[ωB97M-V/C-PCM//B3LYP-D4] Si-O bond breaking by H3PO4 (aqueous, SiO_xN_y cluster model Si(OSiH3)2(NH2)-OSiH3), 3 further explicit waters, etchant at 1 mol/L, associative path (remark: this method missed its lab check; probably overstates the barrier, as another protonated group would leave first): effective activation Gibbs energy at 25 °C (maximum rise above the lowest preceding minimum, reactants included) = 55.0 kJ/mol, common logarithm of the transition-state theory (TST) rate per bond per second in 1 molar etchant at 25 °C = 3.2
[ωB97M-V/C-PCM//B3LYP-D4] the aqueous cleavage of the Ga-As bond of Ga(OH)2(H2O)-AsH2 (a cluster model of GaAs) by OH⁻, 1 further explicit water, etchant at 1 mol/L, hydrolysis (remark: this method missed its lab check; the metal has fewer neighbors than in many solids, so may react far more easily than its film; the metal may hold too few waters; with so few waters the separated reactants lie too high, so the etchant seems too reactive; ωB97M-V's barriers on metals are below measured ones): effective activation Gibbs energy at 25 °C (maximum rise above the lowest preceding minimum, reactants included) = 86.5 kJ/mol, common logarithm of the transition-state theory (TST) rate per bond per second in 1 molar etchant at 25 °C = -2.4
[ωB97M-V/SMD//B3LYP-D4] aqueous-phase H3O⁺-promoted hydrolysis of the Si–O linkage in a Si(NHSiH3)(OSiH3)(OH)-OSiH3 cluster representing silicon oxynitride, 3 further explicit waters, etchant at 1 mol/L, associative path (remark: this method missed its lab check): effective activation Gibbs energy at 25 °C (maximum rise above the lowest preceding minimum, reactants included) = 55.3 kJ/mol, common logarithm of the transition-state theory (TST) rate per bond per second in 1 molar etchant at 25 °C = 3.1, common logarithm of the per-bond second-order rate constant k_2 in L mol⁻¹ s⁻¹ (Eyring theory, 25 °C, infinite dilution) = 3.1
[LC-ωPBE-D3(BJ)/SMD//B3LYP-D4] Ge–H bond breaking by F⁻ attack on Ge(SiH3)2F-H in water (cluster model for SiGe), 3 further explicit waters, etchant at 1 mol/L, an alternative to the lowest path found, associative path (remark: this method missed its lab check; rough, as a constrained structure stands in for a saddle; ωB97M-V's barriers for Ge and SiGe are far above those from measured etch rates): effective activation Gibbs energy at 25 °C (maximum rise above the lowest preceding minimum, reactants included) = 162.0 kJ/mol